DFT results

Crystal; Symmetry; Theory; Bulk modulus B [GPa]
LiY2MgSn2Bi2; P-4m2; r2SCAN meta-GGA; 53